DFT results

Within r²SCAN, the point defect Ir(Hf) in baddeleyite-type HfO2 (net spin 1 μB at charge -2 and 0 μB at charge -3) (remark: one charge is never the lowest (negative U); this method missed its lab check) is found to have a transition level above valence band (-2/-3) of 3.29 eV and a transition level below conduction band (-2/-3) of 1.30 eV.
The point defect B(i) in 4H-SiC (net spin 0 μB at charge +3 and 1 μB at charge +2, in a metastable form at charge +2) was studied in HSE, where its transition level above valence band (+3/+2) equals 1.44 eV and its transition level below conduction band (+3/+2) equals 1.70 eV.